At the HSE06 on r2SCAN geometries level, an O atom (bonded to 2 In and 1 Ga; 3.99 Å from the defect) at an O vacancy (charge +2; the missing O was bonded to 2 In and 2 Zn; nearest metals In at 2.0 Å, Zn at 2.5 Å, In at 2.6 Å, Zn at 3.1 Å and Zn at 3.3 Å) in a-InGaZnO4 at a low density of 5.53 g/cm³ (remark: such values missed their lab check; a learned potential made the glass; includes a lasting rearrangement of the glass) shows a ¹⁷O QCC (C_Q) of 6.26 MHz.